Q: What does r2SCAN give for SnMn2 in P63/mmc, no. 194?
A: The states at Fermi level with spin-orbit coupling is 0.51 per eV per atom.

Task: estimate the r2SCAN result for CuPt2Ni in I4/mmm, no. 139.
Answer: states at Fermi level with spin-orbit coupling 0.63 per eV per atom and cohesive energy with spin-orbit coupling 4.83 eV/atom

Q: What does r2SCAN give for InZnPdIr in F-43m, no. 216?
A: The states at Fermi level with spin-orbit coupling is 0.43 per eV per atom.

Q: What does r2SCAN+rVV10 give for K3Np3SnS8 in R-3m?
A: The states at Fermi level with spin-orbit coupling is 0.42 per eV per atom.

Task: estimate the r2SCAN result for Mn4SrSb12 in Im-3, no. 204.
Answer: states at Fermi level with spin-orbit coupling 0.42 per eV per atom

Task: estimate the r2SCAN result for CuAg6Au12 in R-3.
Answer: states at Fermi level with spin-orbit coupling 0.28 per eV per atom

Q: What does r2SCAN give for AgPt2Sr6 in P-31m, no. 162?
A: The states at Fermi level with spin-orbit coupling is 0.54 per eV per atom.

Task: estimate the r2SCAN result for Pt3LaCa2 in Cmmm, no. 65.
Answer: states at Fermi level with spin-orbit coupling 0.34 per eV per atom and cohesive energy with spin-orbit coupling 4.89 eV/atom